First-principles data

Task: estimate the r²SCAN+rVV10 result for ZrAgRbSe₃ (No. 11).
Answer: DOS-weighted average of E − E_VBM over occupied Se 4p states -2.61 eV